Calculated properties

AuGaS2 (I-42d) by rSCAN -> electron effective mass 0.08 m₀
C4Sn2TiZr (P3m1) by r2SCAN meta-GGA -> electron effective mass 0.52 m₀
CsFrIn2S4 (C2) by DFT (PBEsol) -> electron effective mass 0.30 m₀
AgRhS2 (R-3m) by WC -> electron effective mass 0.28 m₀
Al2Ga2P3Sb (C2) by HSE06 hybrid DFT (remark: doubtful) -> electron effective mass 0.29 m₀
Al2I2SSe (P-1) by rVV10 (remark: doubtful: it relaxed to a cell whose proportions differ from the given one's by over 8%) -> electron effective mass 0.48 m₀
Al4As4InSb (Imm2) by DFT (PBEsol) -> electron effective mass 0.11 m₀
S2Sc2Se (R-3m) by vdW-DF-cx -> electron effective mass 0.79 m₀
Ac4N2O2Se (C2/m) by AM05 -> electron effective mass 0.43 m₀
BiCdF6Li (P3) by LDA (VWN) -> electron effective mass 1.11 m₀
H4KPd2Rb3 (Amm2) by rev-vdW-DF2 -> electron effective mass 0.32 m₀
Al4As3BSb2 (Cm) by HSEsol+SOC -> electron effective mass 0.29 m₀
CaGa2S2Se2 (Cccm) by optB88-vdW -> electron effective mass 0.45 m₀
Sc2Si4O11 (P-1) by HSE06+D3(BJ) -> electron effective mass 1.15 m₀
BaGa2O4 (Ama2) by DFT (PBEsol) -> electron effective mass 0.36 m₀
Ca5OSb2Te (P4/mmm) by DFT (PBEsol) -> electron effective mass 0.21 m₀
Li3H3P2 (Pm) by r²SCAN+D4 (remark: doubtful) -> electron effective mass 0.57 m₀
GaB3N4 (P-43m) by BEEF-vdW -> electron effective mass 0.51 m₀
AsBrSe (R3m) by SOGGA -> electron effective mass 0.34 m₀
K2PtSSe (C2/c) by DFT-LDA -> electron effective mass 0.54 m₀
CdMgSSe2Zn (P1) by HISS -> electron effective mass 0.19 m₀
Ag2InGaGeO6 (C2) by vdW-DF3-opt1 -> electron effective mass 0.39 m₀
Cd3Te7Zn4 (R3m) by r2SCAN meta-GGA -> electron effective mass 0.10 m₀
C4GePbSi3Sn (P1) by HSE06 hybrid DFT -> electron effective mass 0.31 m₀